Simulation summary

The reaction O-[C3H9Si]* + Ru(EtCp)2 → O-Ru(EtCp)* + [C3H9Si]EtCp (Ru(EtCp)2 = bis(ethylcyclopentadienyl)ruthenium) at a full inhibitor layer of hexamethyldisilazane (bound by SiMe3(NHSiMe3) + H* → SiC3H9* + SiC3H11N; 2.8 per nm²), less one molecule per cell, on amorphous SiO2 with 4.1 OH per nm² (1.45 nm² cell, gas at 10 Pa) was studied in transition-state theory on rev-vdW-DF2//r2SCAN+rVV10 (remark: not checked against measurements; a higher saddle may lie on the way; from a constrained structure, not a true saddle; one patch of a glass that a learned potential made; the separated products may be too high; the slab has a lower form; with estimated vibrations), where its log10 of the net rate per site in s⁻¹ at 150 °C, ignoring competing reactions equals -42.3, its log10 of the net rate per site in s⁻¹ at 250 °C, ignoring competing reactions equals -34.8 and its log10 of the net rate per site in s⁻¹ at 350 °C, ignoring competing reactions equals -29.7.
The reaction [C5H14NSi]* + InMe3 → Me* + [C5H14NSi]InMe2* (InMe3 = trimethylindium) at a full inhibitor layer of (dimethylamino)trimethylsilane (bound by SiMe3(NMe2) → SiC5H14N* + ½ H2; 2.0 per nm²) on bare Mo(110) (1.54 nm² cell, gas at 10 Pa) was studied in transition-state theory on rev-vdW-DF2//r2SCAN+rVV10 (remark: not checked against measurements; from a constrained structure, not a true saddle; the product can fall back, so it assumes a further step that takes 1 s; with estimated vibrations), where its log10 of the net rate per site in s⁻¹ at 150 °C, ignoring competing reactions equals -17.7, its log10 of the net rate per site in s⁻¹ at 250 °C, ignoring competing reactions equals -17.2 and its log10 of the net rate per site in s⁻¹ at 350 °C, ignoring competing reactions equals -16.7.
The reaction CH3O3S* + H2O → MeSO3H + OH* at a full inhibitor layer of methanesulfonic acid (bound by MeSO3H → CH3SO3* + ½ H2; 6.1 per nm²) on clean tungsten (110) surface (1.48 nm² supercell, gas pressure 10 Pa) was studied in transition-state theory on optB88-vdW//r2SCAN+rVV10 (remark: r2SCAN+rVV10 missed its lab check on layers' densities and losses; a higher saddle may lie on the way; a lower path may exist; includes a rearrangement of the surface; the loss may only thin the layer; the top comes before the co-reactant splits), where its log10 of the net rate per site in s⁻¹ at 150 °C, ignoring competing reactions equals -10.9, its log10 of the net rate per site in s⁻¹ at 250 °C, ignoring competing reactions equals -6.4, its log10 of the net rate per site in s⁻¹ at 350 °C, ignoring competing reactions equals -4.6 and its log10 of the net rate per site in s⁻¹ at 450 °C, ignoring competing reactions equals -3.8.
Within transition-state theory on rev-vdW-DF2//r2SCAN+rVV10, the reaction O-H* + SiMe3(NMe2) → O-SiMe3* + HNMe2 (SiMe3(NMe2) = (dimethylamino)trimethylsilane) on a-Al<sub>2</sub>O<sub>3</sub> with an OH site density of 7.2 sites/nm² (1.11 nm² supercell, gas pressure 10 Pa) (remark: this method missed its lab check on sticking probabilities; a higher saddle may lie on the way; one patch of a glass that a learned potential made; the saddle may be that of another motion; the slab has a lower form) is found to have a log10 of the net rate per site in s⁻¹ at 150 °C, ignoring competing reactions of -1.0, a log10 of the net rate per site in s⁻¹ at 250 °C, ignoring competing reactions of -1.4, a log10 of the net rate per site in s⁻¹ at 350 °C, ignoring competing reactions of -1.6 and a log10 of the net rate per site in s⁻¹ at 450 °C, ignoring competing reactions of -1.8.
Within transition-state theory on r2SCAN+rVV10, the reaction N-H* + SiMe3(NMe2) → N-SiMe3* + HNMe2 (SiMe3(NMe2) = (dimethylamino)trimethylsilane) on non-crystalline Si<sub>3</sub>N<sub>4</sub> with 4.3 surface NH<sub>2</sub> and 4.3 surface NH per square nanometer (1.16 nm² supercell, gas pressure 10 Pa) (remark: this method missed its lab check on sticking probabilities; its edge-sharing tetrahedra may be unusually reactive; one patch of a glass that a learned potential made; the slab has a lower form) is found to have a log10 of the net rate per site in s⁻¹ at 150 °C, ignoring competing reactions of -10.9, a log10 of the net rate per site in s⁻¹ at 250 °C, ignoring competing reactions of -9.2, a log10 of the net rate per site in s⁻¹ at 350 °C, ignoring competing reactions of -8.1 and a log10 of the net rate per site in s⁻¹ at 450 °C, ignoring competing reactions of -7.3.
Within transition-state theory on optB88-vdW//r2SCAN+rVV10, the reaction O-H* + Hf(NO3)4 → O-Hf(NO3)3* + HNO3 on a-HfO<sub>2</sub> with an OH site density of 6.7 sites/nm² (1.19 nm² supercell, gas pressure 10 Pa) (remark: r2SCAN+rVV10 missed its lab check on sticking probabilities; a lower, reacted state exists; one patch of a glass that a learned potential made) is found to have a log10 of the net rate per site in s⁻¹ at 150 °C, ignoring competing reactions of 2.5, a log10 of the net rate per site in s⁻¹ at 250 °C, ignoring competing reactions of 3.9, a log10 of the net rate per site in s⁻¹ at 350 °C, ignoring competing reactions of 4.0 and a log10 of the net rate per site in s⁻¹ at 450 °C, ignoring competing reactions of 4.0.
Within transition-state theory on r2SCAN+rVV10, the reaction [C6H5N]H* + HfCl4 → [C6H5N]HfCl3* + HCl at a full inhibitor layer of aniline (bound by aniline → C6H6N* + ½ H2; 4.5 per nm²), less one molecule per cell, on clean TiN(100) (1.78 nm² supercell, gas pressure 10 Pa) (remark: not checked against measurements; from a constrained structure, not a true saddle; the products lie above the transition state; with estimated vibrations) is found to have a log10 of the net rate per site in s⁻¹ at 150 °C, ignoring competing reactions of -8.5, a log10 of the net rate per site in s⁻¹ at 250 °C, ignoring competing reactions of -6.6 and a log10 of the net rate per site in s⁻¹ at 350 °C, ignoring competing reactions of -5.2.
Within transition-state theory on rev-vdW-DF2//r2SCAN+rVV10, the reaction RuO4 → RuO3* + O* at a full inhibitor layer of (dimethylamino)trimethylsilane (bound by SiMe3(NMe2) → SiC5H14N* + ½ H2; 1.9 per nm²), less one molecule per cell, on clean ruthenium (0001) surface (1.57 nm² supercell, gas pressure 10 Pa) (remark: not checked against measurements; an unconfirmed saddle; its electronic state is in doubt; with estimated vibrations) is found to have a log10 of the net rate per site in s⁻¹ at 150 °C, ignoring competing reactions of 4.3, a log10 of the net rate per site in s⁻¹ at 250 °C, ignoring competing reactions of 4.3 and a log10 of the net rate per site in s⁻¹ at 350 °C, ignoring competing reactions of 4.2.
Within transition-state theory on ωB97M-V//r2SCAN+rVV10, the reaction O-H* + Ru(dmbd)(CO)3 → O-Ru(CO)3(dmbd·H)* (Ru(dmbd)(CO)3 = tricarbonyl(2,3-dimethylbutadiene)ruthenium) on hydroxylated m-ZrO<sub>2</sub>(-111), bridging OH coverage 4.5 nm⁻² (1.33 nm² supercell, gas pressure 10 Pa) (remark: r2SCAN+rVV10 missed its lab check on sticking probabilities; a higher saddle may lie on the way; a lower path may exist; the product can fall back, so it assumes a further step that takes 1 s; with estimated vibrations) is found to have a log10 of the net rate per site in s⁻¹ at 150 °C, ignoring competing reactions of -12.7, a log10 of the net rate per site in s⁻¹ at 250 °C, ignoring competing reactions of -13.2, a log10 of the net rate per site in s⁻¹ at 350 °C, ignoring competing reactions of -13.7 and a log10 of the net rate per site in s⁻¹ at 450 °C, ignoring competing reactions of -14.0.
The reaction Hf(NEtMe)4 → Hf(NEtMe)3* + NEtMe* (Hf(NEtMe)4 = tetrakis(ethylmethylamido)hafnium) at a full inhibitor layer of 3-hexyne (bound by hexyne → C6H9* + ½ H2; 2.7 per nm²), less one molecule per cell, on clean copper (111) surface (1.48 nm² supercell, gas pressure 10 Pa) was studied in transition-state theory on r2SCAN+rVV10 (remark: not checked against measurements; the inhibitors move aside, over an unknown barrier; the product can fall back, so it assumes a further step that takes 1 s; with estimated vibrations), where its log10 of the net rate per site in s⁻¹ at 150 °C, ignoring competing reactions equals -21.6, its log10 of the net rate per site in s⁻¹ at 250 °C, ignoring competing reactions equals -20.7 and its log10 of the net rate per site in s⁻¹ at 350 °C, ignoring competing reactions equals -20.0.